First-principles data

[r²SCAN] RhCaF6 (space group P312, #149): mean on site force constant (Ca) = 127 N/m, mean on site force constant (Rh) = 765 N/m, mean on site force constant (F) = 125 N/m
[r²SCAN] Re3Ba5O15Cl (space group P63cm, #185): mean on site force constant (Ba) = 89 N/m, mean on site force constant (Re) = 984 N/m, mean on site force constant (O) = 245 N/m, mean on site force constant (Cl) = 26 N/m
[r²SCAN] SnCr4Se8 (space group R-3m, #166): mean on site force constant (Cr) = 125 N/m, mean on site force constant (Sn) = 64 N/m, mean on site force constant (Se) = 98 N/m
[r²SCAN] Sc4BCl6 (space group Pbam, #55): mean on site force constant (Sc) = 149 N/m, mean on site force constant (B) = 165 N/m, mean on site force constant (Cl) = 78 N/m
[r²SCAN+U] SnMn2O4 (space group Imma, #74): mean on site force constant (Mn) = 149 N/m, mean on site force constant (Sn) = 412 N/m, mean on site force constant (O) = 184 N/m
[r²SCAN] IrMn3 (space group P63/mmc, #194): mean on site force constant (Mn) = 126 N/m, mean on site force constant (Ir) = 160 N/m
[r²SCAN+rVV10] Cu2CsICl2 (space group P21/m, #11): mean on site force constant (Cs) = 30 N/m, mean on site force constant (Cu) = 48 N/m, mean on site force constant (I) = 70 N/m, mean on site force constant (Cl) = 60 N/m
[r²SCAN+rVV10] SnBa2Se2S2 (space group P21/m, #11): mean on site force constant (Ba) = 59 N/m, mean on site force constant (Sn) = 242 N/m, mean on site force constant (Se) = 82 N/m, mean on site force constant (S) = 109 N/m
[r²SCAN] PdSr2F6 (space group Cmce, #64): mean on site force constant (Sr) = 127 N/m, mean on site force constant (Pd) = 373 N/m, mean on site force constant (F) = 101 N/m
[r²SCAN] ScYO3 (space group R-3, #148): mean on site force constant (Y) = 249 N/m, mean on site force constant (Sc) = 245 N/m, mean on site force constant (O) = 170 N/m
[r²SCAN+rVV10] Mg(HSeO3)2·4H2O (space group C2/c, #15): mean on site force constant (Mg) = 181 N/m, mean on site force constant (H) = 243 N/m, mean on site force constant (Se) = 573 N/m, mean on site force constant (O) = 398 N/m
[r²SCAN] Nb4Co4Si7 (space group I4/mmm): mean on site force constant (Nb) = 214 N/m, mean on site force constant (Co) = 224 N/m, mean on site force constant (Si) = 197 N/m
[r²SCAN+U] Ni4CaO8 (space group R-3m, #166): mean on site force constant (Ca) = 115 N/m, mean on site force constant (Ni) = 496 N/m, mean on site force constant (O) = 248 N/m
[r²SCAN] Nb2Co7 (space group Fmmm): mean on site force constant (Nb) = 135 N/m, mean on site force constant (Co) = 153 N/m
[r²SCAN+rVV10] Zn(NO3)2·2H2O (space group P21/c, #14): mean on site force constant (Zn) = 146 N/m, mean on site force constant (N) = 941 N/m, mean on site force constant (H) = 274 N/m, mean on site force constant (O) = 441 N/m
[r²SCAN] Ag2GaBO4 (space group I-4): mean on site force constant (Ag) = 61 N/m, mean on site force constant (Ga) = 348 N/m, mean on site force constant (B) = 400 N/m, mean on site force constant (O) = 277 N/m